r2SCAN with a full core hole run on a-InGaZnO (In:Ga:Zn = 1:2:1), hydroxyl's O at interstitial H (charge +1) (remark: such values missed their lab check; a learned potential made the glass; some sites include a lasting rearrangement of the glass) finished: 1σ scatter of the O K-edge XAS center-of-gravity shift over 32 sites = 0.23 eV, mean O K-edge center-of-mass shift with respect to the defect-free structure at the same site, 8 sites bonded to 2 Ga = 0.92 eV, shift of the intensity-weighted mean energy of the oxygen K-edge absorption from the same atom's defect-free value, averaged across the 5 sites where the absorber is bound to 1 Ga and 1 Zn = 0.87 eV, shift of the intensity-weighted mean energy of the oxygen K-edge absorption from the same atom's defect-free value, averaged across the 3 sites where the absorber is bound to 2 In and 1 Zn = 0.80 eV, shift of the intensity-weighted mean energy of the oxygen K-edge absorption from the same atom's defect-free value, averaged across the 5 sites where the absorber is bound to 1 In and 1 Ga = 1.22 eV, shift of the O K-edge absorption centroid relative to the same atom without the defect, mean over the 3 sites bonded to 1 In, 1 Ga and 1 Zn = 0.83 eV